At the r2SCAN+rVV10 level, Rb2La5In2Te6 (No. 164) shows a ρ_calc of 5.67 g/cc, a cohesive energy of 4.45 eV per atom and a DOS(EF) of 0.142 per eV per atom.

At the r²SCAN level, Na4PtOS2 (Pbam) shows a magnetization M of 0.00 Bohr magnetons per atom.

At the r²SCAN level, Be6HgH12 (No. 148) shows an enthalpy of formation of -0.05 eV per atom.

At the r2SCAN+rVV10 level, Cs2AuH2 (No. 139) shows a min. plasma freq. over all directions of 1.33 eV, a highest Drude plasma frequency along any direction of 2.05 eV, a plasma energy along the a direction of 2.05 eV, a b-axis plasma frequency of 2.05 eV, a plasma frequency ωp along c of 1.33 eV and a Fermi velocity (RMS average) of 3.64 10⁵ m/s.

According to r²SCAN, Zr5Ni2Pt3In3Sb2 (No. 5) has a V/N of 20.7 A^3/atom.

According to r²SCAN, WSi (P4/mmm) has a magnetization M of 0.00 Bohr magnetons per atom.

According to PBEsol, Pt3Ga2Te2 (No. 166) has a V/N of 19.0 A^3/atom.

According to r²SCAN, a neutral missing Ni atom (V_Ni) in W2NiPt3 (No. 47) (Ni-rich limit) has a formation energy E_f of 2.04 eV.

According to r2SCAN+rVV10, PtHgCd2(100) (No. 225) has a work function φ of 4.04 eV.

According to PBEsol, TaRh4In3 (No. 59) has a bulk elastic modulus of 192 GPa.

At the HSE06 level, Sr9Ir5O24 (No. 167) shows a computed direct band gap of 1.75 eV.

At the r²SCAN level, CuSiAsS(11-20) (No. 156) shows a surface formation energy of 0.61 J m⁻².